First-principles data

crystal; symmetry; system; theory; remark; computed band gap [eV]; measured
thallous telluride; P-3m1, No. 164; biaxially strained by +4.5% in the (0001) plane, cell otherwise fixed; HLE16; -; 1.45; -
MgZn4Se4Te; Imm2; -1.2% biaxial strain in the (001) plane; r²SCAN; -; 1.71; -
TaV2MoO6; R3; -; HSE; doubtful; 0.00; -
full-Heusler Fe2TiGe; -; -; M06-SX; -; 2.23; -
molybdenum tin oxide (MoSnO2); P3m1, No. 156; -; rev-vdW-DF2; -; 0.00; -
VKSe2O8; C2/m, No. 12; at the lattice parameters of KVS2O8; sX-LDA; -; 3.99; -
C3H5NS2; P-1, No. 2; pressurized to 4.5 GPa; HSE06+D3; -; 3.48; -
Ir-Ga compound Ir7Ga; Fm-3m, No. 225; -; rMS-RPBEl; -; 0.00; -
iron cobalt gallium silicide (Fe4Co8Ga3Si); Pm-3m, No. 221; -; PBEsol+DMFT; -; 0.00; -
Au2Al2SeS3; C2; -; AK13; -; 2.74; -
C8H6Br4; P-1; at 2 GPa; r²SCAN+D3(BJ); -; 3.00; -
indium tin antimonide (InSnSb); Cm, No. 8; -; HSE; -; 0.00; -
strontium phosphide (SrP3); C2/m, No. 12; pressurized to 1 GPa; WC; -; 0.00; -
potassium lithium hafnium sulfide (K2Li2HfS4); C2/m, No. 12; sheared by +1.12% between the [010] and [001] axes; DD-RSH-CAM; -; 3.21; -
PdSiTe; Pca21; +2% biaxial strain in the (100) plane; r²SCAN; -; 0.00; -
V-W compound V6W; R-3, No. 148; at the lattice parameters of Ta6W; PBEsol+DMFT; -; 0.00; -
Ti3HfCN2; P1, No. 1; under uniaxial strain of -0.8% in the [100] direction; HSE; -; 0.00; -
europium bismuth antimonide (Eu2BiSb2); Immm, No. 71; -; r²SCAN; -; 0.00; -
ScB4Sb5; I-4; -; HSE; -; 1.17; -
KCO2H; Cmcm, No. 63; -1% biaxial strain parallel to (100); r²SCANh; -; 5.82; -
V-Pt compound V3Pt5; P4/mmm, No. 123; -; DFT-LDA; -; 0.00; -
ZnTe; P42/mnm; -; PBEsol+U; -; 1.61; ZnTe (F-43m): band gap = 2.3 eV (bulk)
indium lead magnesium chloride (In2PbMgCl6); R-3, No. 148; -; HSE; -; 3.62; -
Sr2BiI; R-3m; -; HSE; -; 1.60; -